Compound, Case, Theory, Remark, Result
Al diffusion along the Cu Σ5(001) twist GB (fcc), -, RPBE, the same calculation in r2SCAN missed its lab check; may depend on the cell's width, segregation energy from its most stable site in bulk Cu (negative if bound) -0.05 eV
gas-phase dissociation Pt(CO)3(SMe2)⁻ (in loosely held pieces) → Pt(CO)3⁻ + Me2S, -, ωB97M-V//ωB97X-D3(BJ), not checked against measurements, dissociation energy at 0 K 0.27 eV
HfF₄(1̄11) surface, "ligand transfer F* + Hhfac → hfac* + HF, which hands hfac to a top Hf atom (originally bonded to 6 F), surface unit cell of 1.78 nm²", r2SCAN+rVV10, not checked against measurements, energy of the most strongly bound state found (relative to the separated reactants) -1.64 eV; reaction energy (from the most strongly bound state found to the separated products) 1.00 eV
transition state of the gas-phase protolysis MoCp2Cl2 + HI → MoCp2ClI + HCl, singlet reaction channel, ωB97X-D3(BJ), spin-contaminated, Mo-Cl distance (breaking bond) 4.54 Å; Mo-Cl Mayer bond order (breaking bond) 0.03; H-I distance (breaking bond) 2.35 Å; H-I Mayer bond order (breaking bond) 0.18; Mo-I distance (forming bond) 4.30 Å; Mo-I Mayer bond order (forming bond) 0.07